Simulation summary

Mg₂HgZn₂Se₅ (No. 119), under 1 GPa pressure by DFT-r2SCAN => relative volume change -1.718 %
IrAgCu2 (P4/mmm), at 5 GPa by DFT-r2SCAN => relative volume change -2.671 %
YScCu2Ga2 (P-3m1), at 3 GPa by DFT-r2SCAN => relative volume change -2.956 %
Zr₆NiGa₂ (No. 189), under 2 GPa pressure by DFT-r2SCAN => relative volume change -1.694 %
CdSiN2 (I-42d), at 6 GPa by DFT-r2SCAN => relative volume change -2.888 %
BiCuSeO (No. 129), under 6 GPa pressure by DFT-PBEsol => relative volume change -5.815 %
Sb₂S₂Se (No. 166), under 3 GPa pressure by HSE06+D3 => relative volume change -7.622 %
B₂NAs (No. 115), under 5 GPa pressure by DFT-r2SCAN => relative volume change -2.294 %
HgZn₄Te₅ (No. 119), under 8 GPa pressure by DFT-HSE06 => relative volume change -12.12 %
GeSiC (No. 156), under 6 GPa pressure by DFT-r2SCAN => relative volume change -4.091 %
GaAl2P3 (P3m1), at 4 GPa by DFT-r2SCAN => relative volume change -3.955 %
Al₃PSb₂ (No. 156), under 1.5 GPa pressure by DFT-PBEsol => relative volume change -2.316 %
C40 TaGe₂, under 20 GPa pressure by DFT-r2SCAN => relative volume change -9.416 %
MgZn₃O₄ (No. 166), under 4 GPa pressure by DFT-r2SCAN => relative volume change -2.047 %
Ta5NbC4 (P4/m), at 1.5 GPa by DFT-r2SCAN => relative volume change -0.507 %
Nb2CuCS2 (P3m1), at 2.5 GPa by DFT-r2SCAN => relative volume change -1.469 %
CsK₂Cu₃As₂ (No. 166), under 2 GPa pressure by DFT-r2SCAN => relative volume change -6.270 %
cassiterite (SnO₂), under 10 GPa pressure by DFT-PBEsol => relative volume change -4.627 %
ZrNi2Si2 (I4/mmm), at 7.5 GPa by DFT-PBEsol => relative volume change -3.688 %
GaAlP₂ (No. 160), under 6 GPa pressure by DFT-r2SCAN => relative volume change -5.739 %
TiSi₃C₄ (No. 160), under 16 GPa pressure by DFT-r2SCAN => relative volume change -6.535 %
GaAlN₂ (No. 166), under 6 GPa pressure by DFT-r2SCAN => relative volume change -2.173 %
Al₅P₄As (No. 82), under 1.5 GPa pressure by DFT-r2SCAN => relative volume change -1.633 %
Ar (Pm-3n), at 1.5 GPa by HSE06+D3 (remark: doubtful: two programs disagree under rVV10) => relative volume change -27.02 %